DFT results

Within SCAN, ZnSnP2 (space group P-4m2) is found to have a volume of 22.5 Å³/atom.
PbBr₃ (space group C2/m) was studied in DFT-LDA, where its volume equals 31.2 Å³/atom.